DFT results

compound; symmetry; system; method; remark; result
Si; -; Ga at an interstitial site, energetically preferred configuration in each charge state; HSE; -; isotropic principal value of the elastic dipole (positive if it expands the crystal) (charge +1, Fermi level at the valence band top) 9.1 eV
B2 RuAl; Pm-3m; Ag on Al's site; RPBE; not checked against measurements; isotropic principal value of the elastic dipole (positive if it expands the crystal) 5.8 eV